First-principles data

monoclinic CaAl₃Ge (Cm) / PET-OMat-S (machine-learned potential) (remark: doubtful; without LO-TO splitting) / top zone-centre optical mode 363 1/cm
L12 Pt₃Ag (Pm3̄m), -0.8% [001] uniaxial strain / HSE06 hybrid DFT (remark: without LO-TO splitting) / top zone-centre optical mode 204 1/cm